First-principles data

At the HSE06 level, Y3Ru2Au (space group P4/mmm) (+3% uniaxial strain along [100]) shows a lowest optical phonon at the zone centre (negative if imaginary) of 64.12 cm⁻¹.
According to PET-MAD-S 1.6 (machine-learned potential), ilmenite ZnSnO3 (uniaxially strained by +3.6% along [0001], zero transverse strain) has a lowest optical phonon at the zone centre (negative if imaginary) of 101.1 cm⁻¹.
At the r2SCAN level, In3Ga2As5 (space group R3m) (-1.5% biaxial strain in the (0001) plane) shows a lowest optical phonon at the zone centre (negative if imaginary) of 34.42 cm⁻¹.
At the PBEsol level, MgNb2O5 (space group Cmcm) (on the lattice of MgTi2O5) shows a lowest optical phonon at the zone centre (negative if imaginary) of -292.3 cm⁻¹.
According to SG4, Mg2ScNi3 (space group P4/mmm) has a lowest optical phonon at the zone centre (negative if imaginary) of 112.6 cm⁻¹.
According to HSE06, NaAgAl2S4 (sodium silver aluminum sulfide) (space group I-4) has a lowest optical phonon at the zone centre (negative if imaginary) of 61.16 cm⁻¹.
At the PET-OMAD-S (machine-learned potential) level, the Li-Mg-Ir-Sn compound LiMgIrSn (space group F-43m) shows a lowest optical phonon at the zone centre (negative if imaginary) of 134.2 cm⁻¹.
According to r2SCAN, Ag4SrP2 (silver strontium phosphide) (space group R-3m) has a lowest optical phonon at the zone centre (negative if imaginary) of 37.40 cm⁻¹.